Computed values

formula	space group	case	method	remark	magnetic moment [μB per atom]
monoclinic Sb2RuFeO6	Cm, #8	uniaxially strained by -3% along [100]	PBEsol	-	0.5
cubic Mg6MnO8	Fm-3m, #225	-	B3LYP	-	0.2
Mn2SeTe	Pmmn	+3% biaxial strain in the (001) plane	LAK	not the ground state	2.5
IrCo3Ni	Imm2	+1% biaxial strain in the (010) plane	HSE06	-	0.0